compound; space group; method; result
Cs2AgI; Fm-3m; G0W0 from r2SCAN (with r2SCAN's spin-orbit coupling added); "theoretical min. direct gap (G0W0, incl. SOC) 3.73 eV; smallest vertical gap minus band gap by single-shot GW including spin-orbit effects 0.21 eV"
Rb2AgBiCl6; Fm-3m; r2SCAN+rVV10; "calculated density 3.85 g/cm3; energy above the convex hull of competing phases 29 meV atom⁻¹; atomization energy per atom 3.10 eV/atom"
K2AuOH; P21/m; r2SCAN; "calculated density 4.20 g/cm3; energy above the convex hull of competing phases 30 meV atom⁻¹; atomization energy per atom 3.03 eV/atom"
KCuH2; R-3m; r2SCAN; cell volume per atom 20.4 Å3/atom
Li2Cu3Be; R-3m; linear response in PBEsol; λe-ph 0.30
MgTi2O2(AsO4)2; P21/c; r2SCAN with independent particles and HSE06's gap, at long wavelengths; "static birefringence Δn (IPA) 0.155; static refractive index in the independent-particle approximation 1.88"
LaBiNb2O8; C2; PBEsol; "minimum principal converse piezoelectric coefficient d with the field along the polar axis -16.7 pC/N; maximum thickness-shear electromechanical coupling coefficient k² 13.8 %; maximum e31,f 2.03 C/m²; largest ratio of the squared effective piezoelectric coefficient e31,f to the absolute permittivity 13.3 GPa"
MgGaGe; P4/nmm; r2SCAN; "square root of the Fermi-surface average of v_F² 10.60 10⁵ m/s; intermediate-to-minimum plasma frequency ratio 1.4"